Q: What does HSE06 on r2SCAN geometries give for a Zn atom (bonded to 4 O; 3.15 Å from the defect) (the lower in coupling of 2 such) at interstitial H (charge +1; as a hydroxyl; nearest metals Ga at 2.4 Å, Zn at 2.4 Å, Zn at 2.6 Å, Zn at 2.9 Å and Zn at 3.2 Å) in InGaZnO₄ quenched into the amorphous state at 270 K ps⁻¹ (remark: such values missed their lab check; a learned potential made the glass)?
A: The ⁶⁷Zn quadrupole coupling constant (C_Q) is 14.7 MHz.